{"compound": "amorphous InGaZnO₄ with 6.9 OH/nm²", "system": "MoO2Cl2 adsorbed, 1.16 nm² cell, gas at 10 Pa", "method": "transition-state theory on r2SCAN+rVV10", "remark": "not checked against measurements; one patch of a glass that a learned potential made; the adsorbed molecule has a nearly broken bond; the slab has a lower form", "log10 of the equilibrium fractional coverage by the intact molecule, ignoring reactions (250 °C)": 0.0}
{"compound": "bare TiN(100)", "system": "ordered monolayer of the phosphonic acid C4H11O3P (R-PO(OH)2 → RPO3* + H2, R = butyl), 3.2 molecules per nm², 2 per cell", "method": "rev-vdW-DF2", "remark": "this kind of calculation missed its lab check", "monolayer thickness (from the uncoated surface's top atom to the molecules', not counting H) [Å]": 5.8}